With one-shot HSE06 on r2SCAN+rVV10 orbitals and geometries, we obtain for a free-standing (-111) slab of monoclinic (P21/c) HfO2 with 6 cation layers (lanthanum doping in the outermost cation plane, 2 La in place of Hf plus 1 O vacancy per 44 Å², bare surfaces) (remark: not checked against measurements) a ΔE_sol(La) (hex. La2O3 in, monoclinic HfO2 out) of -0.563 eV per La.
Calculations on an unsupported (100) nanosheet comprising 6 cationic layers of orthorhombic Pca21-Hf0.5Zr0.5O2 (polar axis c, Hf and Zr in alternate planes, 1×2 cell, bare, doped with 2 La for Hf and 1 O vacancy per 51 Å² cell, dopants in the middle layers) with r2SCAN+rVV10 (remark: not checked against measurements; the doped film is only metastable) yield a ΔE_sol(La) (hex. La2O3 in, monoclinic HfO2 out) of 0.898 eV per La.